Calculations on C4MnNSe5 [C2/c, No. 15] with HSE06+D3(BJ) yield a calculated lowest direct band-gap energy E_dir of 1.669 eV.